Simulation summary

- adsorbed AlClI on Al-terminated θ-CuAl2(001): rev-vdW-DF2 (remark: this method missed its lab check) reaction energy to form it from solid aluminum and gaseous HCl, HI and H2 -3.18 eV
- CH3CH2C(O)CHCHCCHCH adsorbed on Mo(110): optB88-vdW//rev-vdW-DF2 (remark: the same calculation in rev-vdW-DF2 missed its lab check) formation energy w.r.t. CH4(g) + H2O(g) + H2(g) 4.65 eV